Calculated properties

compound	symmetry	case	theory	remark	result
Heusler ThAu2In	-	(110) surface plane, 5.0 Å film	GGA-PBEsol	doubtful	average DOS within approximately ±0.2 eV of the Fermi level 0.781 states/eV per atom
intermetallic Nb6MoRu	I4/mmm, #139	(100) surface plane, 11.3 Å film	GGA-PBEsol	-	average DOS within approximately ±0.2 eV of the Fermi level 0.899 states/eV per atom
intermetallic TiCoPtGa	I-4m2, #119	(100) surface plane, 3.9 Å film	GGA-PBEsol	-	average DOS within approximately ±0.2 eV of the Fermi level 0.544 states/eV per atom
intermetallic AgIn4	I4/mmm, #139	(110) surface plane, 9.3 Å film	HSE	doubtful	average DOS within approximately ±0.2 eV of the Fermi level 0.370 states/eV per atom
intermetallic TaNb11	-	film, in (001) orientation,, about 15 Å thick, with W for the outermost Nb	HSE	-	average DOS within approximately ±0.2 eV of the Fermi level 1.008 states/eV per atom
zirconium nickel boride (ZrNi5B2)	Immm, #71	(100) surface plane, 8.4 Å film	HSE03	-	average DOS within approximately ±0.2 eV of the Fermi level 0.319 states/eV per atom
intermetallic TaPt2Pd	Pmmn, #59	-	DFT-LDA	-	average DOS within approximately ±0.2 eV of the Fermi level 0.441 states/eV per atom
Au3Ag2Sn3	P63/mcm	(11-20) surface, 8.2 Å film	WC	doubtful: the cells may differ in a second way, such as a distortion that only some of them made, so their differences needn't come from the stated change	average DOS within approximately ±0.2 eV of the Fermi level 0.329 states/eV per atom
intermetallic Zr2Sn	Pnma, #62	(100) surface plane, 5.9 Å film	HSE	-	average DOS within approximately ±0.2 eV of the Fermi level 0.778 states/eV per atom
intermetallic Ru4RhPt3	P4mm, #99	-	GGA-PBEsol	-	average DOS within approximately ±0.2 eV of the Fermi level 1.104 states/eV per atom; VRH shear modulus G 164.5 GPa; E_VRH 419.8 GPa; c11 580.9 GPa; c12 137.3 GPa; c13 224.1 GPa
FeIr2	C2/m	(100) surface, 18.6 Å film	HSE12s	not the ground state	average DOS within approximately ±0.2 eV of the Fermi level 0.496 states/eV per atom; DOS spin polarization near E_F -11.59 %; max. atomic spin moment m_s 3.728 Bohr magnetons
tetragonal Sr2FeMoO6	I4/m, #87	(100) surface plane, 8.3 Å film	DFT-LDA	doubtful	average DOS within approximately ±0.2 eV of the Fermi level 0.253 states/eV per atom; DOS spin polarization near E_F -74.87 %; max. atomic spin moment m_s 3.625 Bohr magnetons
hafnium tantalum germanide (Hf2TaGe2)	P4/mbm, #127	-	GAM	-	average DOS within approximately ±0.2 eV of the Fermi level 0.380 states/eV per atom
intermetallic HfZrRuRh	F-43m, #216	(110) surface plane, 9.1 Å film	r²SCAN	-	average DOS within approximately ±0.2 eV of the Fermi level 0.510 states/eV per atom
MgPd8	I4/mmm	(100) surface, 8.2 Å film	r²SCAN	-	average DOS within approximately ±0.2 eV of the Fermi level 1.352 states/eV per atom
intermetallic ZrPdAg	I4mm, #107	-	HSE	-	average DOS within approximately ±0.2 eV of the Fermi level 0.334 states/eV per atom; ⟨v_F⟩ 5.982 10⁵ m/s